Simulation summary

DD-PBE0 on HSE06 geometries run on ZnO (zinc(II) oxide), palladium substitutional on zinc (PdZn), charge +2, spin 1, about C3v symmetry, nucleus: Zn with 4 O at 1.94 to 2.01 Å, 3.37 Å from the atom with the most spin, mean of 6 alike (remark: the isotropic part lacks core polarization) finished: a_iso(⁶⁷Zn) = -3.41 MHz, Zn-67 anisotropic HFCC A_dip (A∥ = A_iso + 2A_dip) = 0.74 MHz